Mg2Sc2Ir4B (I4/mmm), Al substituting for Mg, 1 in 8 | PBEsol | energy of substitution: -0.80 eV
Bi4As2S3 (P-3m1), Te substituting for As, 1 in 8 | r2SCAN+D3(BJ) | energy of substitution: 0.26 eV
ordered Hg0.5Zn0.5Se (#122), indium incorporated on the zinc sublattice (In_Zn), 1 of 8 replaced | r2SCAN+D3(BJ) | energy of substitution: 0.87 eV
CuHg2GaTe4 (#121), antimony incorporated on the tellurium sublattice (Sb_Te), 1 of 16 replaced | optB88-vdW (remark: doubtful: it includes the strain energy of another functional's geometry) | energy of substitution: 0.66 eV